Simulation summary

Within GW (G0W0@r2SCAN), BaB2O3F2 [P21] (start: r²SCAN) is found to have a computed E_gap of 10.55 eV. Within HSE06, Rb2CuInCl6 [I4/mmm] is found to have a computed E_gap of 0.93 eV. Within r²SCAN, Ca2TiO4 [Fd-3m] is found to have a computed E_gap of 4.44 eV. ScOF [I41md] was studied in HSE06, where its computed E_gap equals 6.48 eV.